Simulation summary

We ran r2SCAN+rVV10 on the Pt(111)/w-AlN(0001)/Pt(111) capacitor in short circuit (8 cation planes thick, fcc Pt strained to fit the film, abrupt single-domain model, with 1 N removed and 1 O added for each outermost cation at its top interface, polarized away from the top interface, at the interface that the polarization points away from) (remark: not checked against measurements; an electrode reconstructed) and found that its areal density of contacts from the film's Al to the electrode's Pt is 4.0 per nm², its shortest length of contacts from the film's Al to the electrode's Pt is 2.64 Å and its mean length of contacts from the film's Al to the electrode's Pt is 2.64 Å.